Calculated properties

Compound & Space group & Case & Functional & Remark & Result \\
\hline
amorphous SiO2 with 1.4 free OH per nm² & - & reaction Si* + NbCl5(g) → [1 Nb in Si's place, with 1 Cl adsorbed]* + SiCl4(g) at a top Si atom (originally bonded to 4 O), 1.45 nm² cell & ωB97M-V//r²SCAN+rVV10 & not checked against measurements; a state may be metastable; one patch of a glass that a learned potential made; the site is in a strained three-membered ring; the surface is metastable, as it has a lower form & reaction energy of the conversion -0.19 eV \\
vapor-phase ligand metathesis of NbCl5 with GeH4 giving NbHCl4 and GeH3Cl & - & - & r²SCAN-D4//ωB97X-D3(BJ) & not checked against measurements & activation enthalpy at 298 K (from separated reactants, singlet path) 88.8 kJ/mol \\
Rh at the Σ3 (112)[1-10] symmetric tilt grain boundary in bcc Mo & - & one solute atom per 0.73 nm² & DFT (r2SCAN) & not checked against measurements & free-surface segregation energy from a substitutional site in bulk Mo (negative if bound) (solute at its most stable site on either fracture surface) -1.09 eV \\
Si2CN4 & Aea2, #41 & substitutional vanadium impurity at the Si site & hybrid DFT (HSE06) & less sure for a partly filled d or f shell; the host's gap may be too narrow; this method missed its lab check & transition level above valence band (+1/0) 1.40 eV; transition level below conduction band (+1/0) 4.38 eV; transition level above valence band (0/-1) 2.79 eV; transition level below conduction band (0/-1) 2.99 eV \\
gaseous GeH(NH2)2 & - & name: diamidohydridogermanium & G0W0@ωB97X-D3(BJ)//ωB97X-D3(BJ) & not checked against measurements & binding energy of occupied level 1 (counted from the highest, with levels of like energy grouped) 7.6 eV; binding energy of occupied level 2 (counted from the highest, with levels of like energy grouped) 9.6 eV; binding energy of occupied level 3 (counted from the highest, with levels of like energy grouped) 10.3 eV; binding energy of occupied level 4 (counted from the highest, with levels of like energy grouped) 10.6 eV; binding energy of occupied level 5 (counted from the highest, with levels of like energy grouped) 11.4 eV; binding energy of occupied level 6 (counted from the highest, with levels of like energy grouped) 12.2 eV \\
single Sn atom adsorbed on the H-passivated Si(100)-2×1 surface with one H per dimer atom & - & - & transition-state theory on rev-vdW-DF2 & the same calculation in r2SCAN+rVV10 missed its lab check on barriers; assumes that the spin changes freely along the path; the prefactor is assumed, and may be tenfold off & rate per path of hopping in the easiest direction (25 °C) 3.6e-15 s⁻¹; rate per path of hopping in the easiest direction (100 °C) 1.4e-09 s⁻¹; rate per path of hopping in the easiest direction (250 °C) 0.0033 s⁻¹; rate per path of hopping in the easiest direction (400 °C) 12 s⁻¹ \\
clean (111) surface of copper & - & band of the bend of CH bonded to two C and Cu (the 8th highest in wavenumber of 8 such; one mode per cell) at the reacting site after the step RuCp2 → Ru(C5H5)* + C5H5*, 0.9 nm² surface cell & rev-vdW-DF2 & not checked against measurements; the product may have lower forms & infrared intensity (per cell, field normal to the surface) 0.0 km/mol \\
zircon (ZrSiO4) & - & P_Si–H_i center, charge -1, spin 1/2, about C1 symmetry, nucleus: Si with 4 O at 1.62 to 1.63 Å, 3.01 Å from the atom with the most spin & hybrid DFT (HSE06) & this charge is never the stable one; the isotropic part lacks core polarization & principal ²⁹Si hyperfine value (smallest in size) -0.20 MHz; principal ²⁹Si hyperfine value (middle in size) -0.35 MHz; principal ²⁹Si hyperfine value (largest in size) -1.51 MHz \\
amorphous In-Ga oxide (In:Ga = 1:2) & - & O atom (of a hydroxyl; neighbours Ga at 1.86 Å (which has 5 O), In at 2.28 Å (5 O); H at 0.973 Å; 0.97 Å from the defect) at interstitial H (charge +1; as a hydroxyl; nearest metals Ga at 2.5 Å, In at 2.9 Å, In at 2.9 Å, Ga at 3.0 Å and Ga at 3.2 Å) & r²SCAN with a full core hole & such values missed their lab check; a learned potential made the glass; the structure isn't a minimum in HSE06 & shift of the onset of the O K-edge absorption (relative to the same atom without the defect) 1.69 eV; shift of the centroid of the O K-edge absorption (relative to the same atom without the defect) 1.03 eV \\
amorphous InGaO_x (In/Ga = 1/5) & - & Ga atom (bonded to 4 O; 3.36 Å from the defect) at an O vacancy (charge +2; the missing O was bonded to 2 Ga; nearest metals Ga at 2.7 Å, Ga at 2.7 Å, Ga at 2.9 Å, Ga at 2.9 Å and Ga at 3.4 Å) & DFT (r2SCAN) & such values missed their lab check; a learned potential made the glass; includes a lasting rearrangement of the glass; the sign means little, as η is near 1 & quadrupole coupling C_Q of ⁷¹Ga 16.7 MHz; field-gradient asymmetry η 0.99 \\
TiSi2 & Cmcm, #63 & Ca_Si, most stable of the symmetry-inequivalent sites, chemical-potential limits from the pure elements or the onset of spontaneous vacancies, other compounds neglected & RPBE on r²SCAN geometries & not checked against measurements & solution energy (Ti-rich, Ca from bulk Ca) 1.97 eV; solution energy (Si-rich, Ca from bulk Ca) 2.66 eV \\
hydroxylated (001) surface of monoclinic ZrO2 with 7.5 bridging OH groups per nm² & - & band of the bend of OH bonded to two Zr (mixed with the antisymmetric Zr-O stretch of OH bonded to two Zr; the 4th highest in wavenumber of 4 such; one mode per cell) at the reacting site after the step O-H* + HfCl4 → O-HfCl3* + HCl, 1.1 nm² surface cell & DFT (PBEsol) & not checked against measurements; the product may have lower forms; less sure, as it couples to atoms that were held & infrared intensity (per cell, field normal to the surface) 4.4 km/mol \\
I adsorbed on clean Nb(110), coverage 4.3 nm⁻² & - & 0.92 nm² supercell & r²SCAN+rVV10 & from a provisional projection & mean ICOHP of the intact back bonds to Nb before the modification (surface Nb bonded to 1 I of the added atoms) -2.13 eV; mean ICOHP of the intact back bonds to Nb after the modification (surface Nb bonded to 1 I of the added atoms) -2.12 eV \\
Pt2Al3 & P-3m1, #164 & N_i, with one platinum atom dislodged from its original site & RPBE & not checked against measurements; a lower pair with a displaced host atom isn't counted & formation energy relative to that of N's most stable site (extreme Pt-rich limit, where a native defect costs no energy) 0.00 eV; formation energy relative to that of N's most stable site (extreme Al-rich limit, where a native defect costs no energy) 1.80 eV; formation energy relative to that of N's most stable site (chemical potentials midway between their two extremes) 0.63 eV \\
β-Si3N4(0001) with a mixed termination of 6.0 NH2 nm⁻² and 6.0 NH nm⁻² & - & etch step (*N)2(*NH)Ge(NH2) + HCl(g) → (*N)2(*NH)GeCl + NH3(g) (HCl replacing NH2; Ge in place of the reacting Si atom), cell area 1.50 nm² & transition-state theory on r²SCAN+rVV10 & this method missed its lab check on barriers; a higher saddle may lie on the way; the saddle covers only a later part of the step & log10 of the rate of crossing the barrier in s⁻¹ (from the gas at 1 Torr, per free site, 250 °C) -0.6; log10 of the rate of crossing the barrier in s⁻¹ (from the gas at 1 Torr, per free site, 600 °C) 0.8 \\
perovskite-structured SrSnO3 & - & biaxially strained (001) film, ε = 0%, Pnma structure, pseudocubic axes a_pc ≤ b_pc & r²SCAN+rVV10 & this method missed its lab check; r2SCAN+rVV10 missed a lab check of how strain shifts anatase's soft mode & soft-mode share of the ionic permittivity along a 0.24; soft-mode share of the ionic permittivity along c 0.23 \\
TiC & Fm-3m, #225 & cleavage along the (210) plane, stepped cleavage surface, 4.33 Å × 9.68 Å surface cell & PBEsol on rescaled r²SCAN geometries & not checked against measurements; may depend on the slab's thickness & relaxed work of separation (both faces together, for the lowest structure found in r2SCAN) 5.58 J/m² \\
ceria (CeO2) & Fm-3m, #225 & Rh_Ce, using elemental reference phases for the atomic chemical potentials & r²SCAN with HSE06 band edges & not checked against measurements & formation energy with Fermi level in mid gap 11.31 eV; most stable charge with Fermi level in mid gap 0.00 e \\
monoclinic HfO2(-111) hydroxylated to 2.3 bridged and 2.3 terminal OH groups/nm² & - & surface O atom (bonded to 3 Hf, and to Mo of the adsorbate; 1.2 Å below the adsorbate-free surface's top heavy atom) beside intact adsorbed Mo(NtBu)2(NMe2)2, surface coverage 0.57 nm⁻² & r²SCAN ΔSCF on r²SCAN+rVV10 geometries & its lab check passed, but had no case like this & core-level O 1s binding energy (from the vacuum level of the adsorbate-free surface, calibrated to one measured line) 534.69 eV; core-level O 1s binding-energy shift (relative to the substrate's own line) -0.51 eV; initial-state part of the O 1s shift (relative to the substrate's own line) -0.34 eV; final-state (screening) part of the O 1s shift (relative to the substrate's own line) -0.17 eV \\
zincblende SiC & - & B_C–v_C center, polytype 3C, defect charge 0, total spin 1/2, point group close to Cs & hybrid DFT (HSE06) & - & net spin on all the B atoms 0.00 electrons; net spin on all the C atoms 0.31 electrons; net spin on all the Si atoms 0.69 electrons \\
CH4 on the bare dimer-reconstructed (100) surface of diamond, (2×1) with symmetric dimers & - & molecular adsorption, coverage 0.99 nm⁻² & ωB97M-V//r²SCAN+rVV10 & the same calculation in r2SCAN+rVV10 missed its lab check & adsorption energy (negative if bound) -0.19 eV \\
InAl3P4 & P-43m, #215 & Pt_i, ordered alloy & r²SCAN with HSE06 band edges & a lower state may be missing & lowest stable charge 0.00 e \\
H-covered AlN(0001) & - & reaction InCH3(g) + H* → InH(CH3)* (insertion in a surface bond) at a surface Al atom, H on three top atoms in four, 1.00 nm² cell & r²SCAN+rVV10 & not checked against measurements; a lower path may exist; other bonds change too & reverse barrier 1.69 eV \\
an interstitial N2 molecule in amorphous In-Ga-Zn oxide (In:Ga:Zn = 3:1:2) & - & mean over sites beside voids & HISS + transition-state theory with r²SCAN prefactors & a learned potential made the glass; not checked against measurements; a lower hop is often missed; one hop doesn't show how mobile it is & log10 of the lowest-barrier hop's rate per second (charge 0, N2 moves to another place, at 100 °C) -10.1; log10 of the lowest-barrier hop's rate per second (charge 0, N2 moves to another place, at 250 °C) -3.7; log10 of the lowest-barrier hop's rate per second (charge 0, N2 moves to another place, at 400 °C) -0.1 \\
a single Zn adatom on bare rutile TiO2(110) & - & unreacted with the surface & rev-vdW-DF2 & the same calculation in r2SCAN+rVV10 missed its lab check; depends on the slab's thickness & binding energy against the free atom (positive if bound) 0.29 eV \\
rock-salt MgO with 1 Sc and 1 Li on Mg sites in a 16-formula-unit supercell & - & most stable configuration found, cell and ions fully relaxed, I4/mmm symmetry & r²SCAN+rVV10 & not checked against measurements & mean bond length of Mg 2.097 Å; shortest bond of Mg 2.046 Å; effective coordination number of Mg 6; largest displacement of Mg from its ideal site 0.07 Å; mean bond length of Li 2.149 Å; shortest bond of Li 2.140 Å \\
ABC-type thermal ALD of Rh on Rh(100) (A = CpRh(η4-butadiene), B = O2, C = H2) & - & doses: 10 Pa for 2 s then 100 Pa for 10 s then 100 Pa for 10 s, with 5 s purges & a mean-field microkinetic model on RPBE//rev-vdW-DF2 (worse than guessing on published processes) & this model missed its lab check; the precursor already loosens a ligand as it lands; the model has no sink for the precursor's carbon, so any that stays limits growth; saturation is unsure, as dense layers rebuild the surface; etching; that may be false, as this functional puts deposition too far uphill; the outcome rests on a by-product's vapour pressure, which is very unsure; etching may be this functional's error & net Rh growth per cycle (400 °C) -1.4 atoms/nm² \\
borosilicate glass (Si30B8O72 model, Si:B = 15:4) & - & one He atom, at one cell's bottleneck, in a ring of 8 Si, 2 B and 10 O atoms, centred 2.48 Å from the nearest atom of the undisturbed glass, closest contact He to O 2.55 Å & r²SCAN on r²SCAN+rVV10 geometries & not checked against measurements; the glass is a bond-switching model & barrier to permeation (highest point of the easiest path through the glass, relative to the free gas) 0.11 eV; barrier to diffusion (highest point of the easiest path through the glass, relative to the lowest site) 0.12 eV \\
melt-quenched amorphous InGaZnO4 (quench rate 3 K/ps) & - & O atom (bonded to 1 In, 1 Ga and 1 Zn; 3.92 Å from the defect) at interstitial H (charge +1; as a hydroxyl; nearest metals Ga at 2.5 Å, In at 2.7 Å, Ga at 2.9 Å, In at 3.1 Å and Zn at 3.1 Å) & DFT (r2SCAN) & not checked against measurements; a learned potential made the glass; without the cell's charged background, about 0.2 eV higher per unit of positive charge; with the core hole its sign may differ & initial-state O 1s binding-energy shift (relative to its element's mean in the defect-free film) 0.34 eV; initial-state O 1s binding-energy shift (relative to the same atom without the defect) 0.18 eV \\
clean (0001) surface of ruthenium & - & band of the symmetric Ru-N stretch of N bonded to two C and two Ru (mixed with the motion of the slab's own bonds; one mode per cell) at the reacting site before the step NMe2* → MeN=CH2* + H* (earlier: NMe2 is adsorbed alone), 1.0 nm² surface cell & rev-vdW-DF2 & not checked against measurements & infrared intensity (per cell, field normal to the surface) 1.4 km/mol \\
Si DB with Si_2O backbonding near the HfSiO4/Si(001) interface & - & 0.7 Å into the Si from interface 1, the upper (001) face of Si against HfSiO4, total charge 0, reaction: Si• + HF → Si-F + H & RPBE + transition-state theory with a kT/h prefactor & one path at one site in one model; the released atom ends up bonded, not free; not checked against measurements & log10 of the zero-point-corrected forward rate per second (at 125 °C) 4.5; log10 of the zero-point-corrected forward rate per second (at 400 °C) 8.2; log10 of the zero-point-corrected reverse rate per second (at 125 °C) -5.5; log10 of the zero-point-corrected reverse rate per second (at 400 °C) 2.2 \\
amorphous multicomponent oxide with In, Ga and Zn cations in a mole ratio of 1:1:4 & - & Zn atom (neighbours O at 2.07, 2.10, 2.13 and 2.27 Å; H at 1.67 Å; nearest metal In at 2.80 Å; 1.67 Å from the defect) at an O vacancy with one H 4.2 Å away (charge -1; as H on metal; the missing O was bonded to 1 In and 3 Zn; the metals nearest to the vacant site are Ga at 1.5 Å, In at 1.8 Å, Zn at 2.5 Å, Zn at 2.6 Å and Zn at 3.3 Å) & LAK ΔSCF on r²SCAN geometries & not checked against measurements; a learned potential made the glass; metals trap two of the electrons, and in HSE06 such forms are almost never as stable as charge +1; without the cell's charged background, about 0.2 eV higher per unit of positive charge & core-level Zn 2p binding-energy shift (relative to its element's mean in the defect-free film) 0.38 eV \\